Simulation summary

Q: What does non-SCC DFTB+LJ (tight binding) give for an atomically thin sheet of BN (+1% equibiaxial in-plane strain)?
A: The lowest q = 0 optical phonon frequency ν_opt (minus sign if imaginary) is 709.9 cm^-1.